Q: What does RPBE on rescaled r²SCAN geometries give for I trapped at a vacancy of Ir in IrO2 in P42/mnm, #136 (I next to 6 O) (remark: not checked against measurements; the small cell strains the interstitial, raising its energy)?
A: The binding energy of interstitial I to the vacancy (positive if they attract, without zero-point energy) is 6.99 eV and the binding energy of interstitial I to the vacancy (positive if they attract, with zero-point energy from r2SCAN) is 7.00 eV.

Task: estimate the HSE06 ΔSCF on r²SCAN+rVV10 geometries result for a Si atom (in C4H11O3Si; bonded to 3 O, and to O of the surface) of the adsorbed product of the step O-Si(OEt)3* + H2O → O-Si(OH)(OEt)2* + EtOH (earlier: Si(OEt)4 binds at O-H and loses OEt as EtOH) on a-InGaZnO4 functionalized with OH at 6.9 groups/nm² (coverage 0.86 per nm²) (remark: not checked against measurements; one small patch, and a learned potential made the glass; the surface is metastable, as it has a lower form; the product may have lower forms).
Answer: core-level Si 2p3/2 binding-energy shift (relative to Si bonded to 4 O in gaseous Si(OEt)4) -1.06 eV